DFT results

DFT-HSE06 run on hexagonal La2O3 (P-3m1), Ge on La's site, net spin 1 μB at charge 0 and 0 μB at charge -1, in a metastable form at charge 0 (remark: one charge is never the lowest (negative U); the host also self-traps holes; such barriers missed their lab check, and real ones can be far lower) finished: Marcus capture barrier (hole capture at charge -1) = 0.23 eV
DFT-HSE06 run on bixbyite In2O3 (Ia-3), Mg substituting for In adjacent to an In vacancy, 6-fold O-coordinated In site (mean distance 2.18 Å) and 6-fold O-coordinated In site (mean distance 2.19 Å), total magnetic moment 2 μB for q = 0 and 1 μB for q = -1 (remark: the carrier changes its orbital on the way; one vibration describes it poorly; from an extrapolated curve; such barriers missed their lab check, and real ones can be far lower) finished: Marcus capture barrier (electron capture at charge 0) = 0.05 eV
HISS run on ordered Hf0.5Zr0.5O2 (Pc), Ta substituting for Hf, total magnetic moment 2 μB for q = -1 and 1 μB for q = -2 (remark: one charge is never the lowest (negative U); the carrier changes its orbital on the way; the host also self-traps holes; from an extrapolated curve; such barriers missed their lab check, and real ones can be far lower) finished: Marcus capture barrier (hole capture at charge -2) = 2.27 eV
DD-r²SCAN run on anatase TiO2, Co substituting for Ti, total magnetic moment 3 μB for q = +2 and 2 μB for q = +1, metastable configuration at q = +1 (remark: the same atoms are lower as another defect; the spin is unsure; the carrier changes its orbital on the way; such barriers missed their lab check, and real ones can be far lower) finished: Marcus capture barrier (electron capture at charge +2) = 1.50 eV
DFT-HSE06 run on wurtzite GaN (P6_3mc), Li substituting for Ga adjacent to Zn substituting for Ga, total magnetic moment 1 μB for q = 0 and 2 μB for q = -1, metastable configuration at q = -1 (remark: from an extrapolated curve; such barriers missed their lab check, and real ones can be far lower) finished: Marcus capture barrier (electron capture at charge 0) = 0.09 eV, classical capture barrier from the configuration-coordinate curves (hole capture at charge -1) = 1.32 eV, Marcus capture barrier (hole capture at charge -1) = 0.83 eV
DFT-HSE06 run on tungstenite (WS2) (P6_3/mmc), Ti substituting for W, total magnetic moment 0 μB for q = 0 and 1 μB for q = -1 (remark: such barriers missed their lab check, and real ones can be far lower) finished: Marcus capture barrier (hole capture at charge -1) = 0.55 eV
DFT-HSE06 run on monoclinic HfO2 (P2_1/c), Hf vacancy adjacent to an O vacancy, O site type: 3 × Hf at mean 2.08 Å, spin polarization 1 μB at q = -1 and 0 μB at q = -2 (remark: one charge is never the lowest (negative U); the carrier changes its orbital on the way; the host also self-traps holes; such barriers missed their lab check, and real ones can be far lower) finished: Marcus capture barrier (hole capture at charge -2) = 0.00 eV
DFT-r2SCAN run on zincblende GaAs (F-43m), As vacancy adjacent to the H interstitial, total magnetic moment 1 μB for q = -1 and 0 μB for q = -2 (remark: one charge is never the lowest (negative U); the same atoms are lower as another defect; one vibration describes it poorly; from an extrapolated curve; such barriers missed their lab check, and real ones can be far lower) finished: Marcus capture barrier (electron capture at charge -1) = 0.06 eV, Marcus capture barrier (hole capture at charge -2) = 0.03 eV
DFT-r2SCAN run on sapphire (Al2O3), C substituting for O, total magnetic moment 1 μB for q = +5 and 0 μB for q = +4, metastable configuration at q = +4 (remark: it has rearranged away from the named sites; one charge is never the lowest (negative U); the same atoms are lower as another defect; an unsure charge correction; one charge would lose its carrier to a band; from an extrapolated curve; such barriers missed their lab check, and real ones can be far lower) finished: Marcus capture barrier (hole capture at charge +4) = 0.59 eV
HISS run on Si-I, substitutional Au atom adjacent to a substitutional B atom, total magnetic moment 1 μB for q = +1 and 2 μB for q = 0 (remark: the spin is unsure; such barriers missed their lab check, and real ones can be far lower) finished: Marcus capture barrier (electron capture at charge +1) = 2.27 eV, Marcus capture barrier (hole capture at charge 0) = 0.11 eV
DFT-HSE06 run on β-Ga2O3 (C2/m), H interstitial adjacent to an O interstitial, total magnetic moment 1 μB for q = 0 and 0 μB for q = -1, metastable configuration at q = 0 (remark: one charge is never the lowest (negative U); the carrier changes its orbital on the way; the host also self-traps holes; such barriers missed their lab check, and real ones can be far lower) finished: Marcus capture barrier (hole capture at charge -1) = 0.00 eV
HISS run on 4H-SiC, Mg substituting for Si adjacent to P substituting for C, on the quasi-cubic site of C and the quasi-cubic site of Si, net spin 2 μB at charge +1 and 1 μB at charge 0 (remark: the spin is unsure; such barriers missed their lab check, and real ones can be far lower) finished: Marcus capture barrier (hole capture at charge 0) = 0.03 eV
DD-r²SCAN run on bixbyite Y2O3, Si substituting for Y, Y site type: 6 × O at mean 2.28 Å, spin polarization 1 μB at q = +2 and 0 μB at q = +1 (remark: the host also self-traps holes; such barriers missed their lab check, and real ones can be far lower) finished: Marcus capture barrier (hole capture at charge +1) = 0.00 eV
DD-r²SCAN run on alpha-quartz SiO2 (P3221), F on O's site next to interstitial H, net spin 1 μB at charge +1 and 0 μB at charge 0 (remark: one charge is never the lowest (negative U); one vibration describes it poorly; such barriers missed their lab check, and real ones can be far lower) finished: Marcus capture barrier (electron capture at charge +1) = 1.29 eV, Marcus capture barrier (hole capture at charge 0) = 0.02 eV
DFT-r2SCAN run on wurtzite AlN (P6_3mc), Sc substituting for Al adjacent to an Al vacancy, total magnetic moment 1 μB for q = -2 and 0 μB for q = -3, metastable configuration at q = -2 (remark: the carrier moves to other atoms on the way, and a lower barrier may exist; such barriers missed their lab check, and real ones can be far lower) finished: Marcus capture barrier (hole capture at charge -3) = 1.09 eV